DFT results

At the r2SCAN+D3(BJ)-ATM+SOC level, Ag4 Al2 La1 [I4/mmm] shows a formation energy per atom of -0.26 eV atom⁻¹.

At the rev-vdW-DF2 level, Te2As2Se [R-3m] shows a formation energy per atom of -0.07 eV atom⁻¹.

At the r2SCAN+rVV10 level, Lu2IClBr4 [P1] (remark: doubtful: it includes the strain energy of another functional's geometry) shows a formation energy per atom of -2.26 eV atom⁻¹.

At the RPA@r2SCAN level, In1 Nb1 O4 [Cmmm] shows a formation energy per atom of -2.38 eV atom⁻¹.

According to PBEsol, Mg2 Zn1 Zr2 [I4/mmm] has a formation energy per atom of -0.10 eV atom⁻¹.

According to optB88-vdW, Au2 In1 Mg1 Zn1 [P3m1] (remark: doubtful: it includes the strain energy of another functional's geometry) has a formation energy per atom of -0.34 eV atom⁻¹.

According to GAM, Hg7 Pb1 S1 Se7 [P3m1] has a formation energy per atom of -0.07 eV atom⁻¹.

According to HSE06, TaRe3 [P2/m] (remark: doubtful: it includes the strain energy of another functional's geometry) has a formation energy per atom of -0.07 eV atom⁻¹.